Calculated properties

hexagonal Hf2S(0001)/trigonal Te(10-10) junction by r²SCAN+rVV10 → shortest distance across 2.79 Å, interface dipole -0.378 eV
Fdd2 Ag2O3(010) on I-42m Cu2ZnGeSe4(103) by r²SCAN+rVV10 → work of separation 2.04 J/m², shortest distance across 1.83 Å, interface dipole 1.40 eV
hexagonal Ru(10-10)/cubic YSe(100) junction by r²SCAN+rVV10 → work of separation 2.95 J/m², shortest distance across 2.49 Å, contact potential 2.17 eV
orthorhombic Nb5B6(010)/monoclinic La2SiO5(010) junction, lattice match 2 by r²SCAN+rVV10 → shortest distance across 2.06 Å, interface dipole 2.20 eV